First-principles data

Calculations on pyrochlore yttrium digermanate (Fd-3m) (wavelength: 193, thickness: 2000, diameter: 50, bias: 3, gap: G0W0, bands: semilocal) with AMSET (on r²SCAN's bands) yield a mobility of electrons in the photodiode of 147.5 cm²/(V s) and a mobility of holes in the photodiode of 10.5 cm²/(V s). With AMSET (on HSE06's bands), we obtain for GeSeS (I2$_{1}$2$_{1}$2$_{1}$) (wavelength: 980, thickness: 1500, diameter: 30, bias: 3, gap: HSE06, bands: hse06) a mobility of electrons in the photodiode of 46.0 cm²/(V s) and a mobility of holes in the photodiode of 27.6 cm²/(V s).